First-principles data

We ran PBEsol on Sn-substituted perovskite BaTiO3 (1 Sn on Ti sites per 8 formula units) (relaxed to zero stress) (remark: not checked against measurements) and found that its E_form from 0.875 perovskite-type BaTiO3 and 0.125 perovskite-type BaSnO3 is -6.6 meV per formula unit.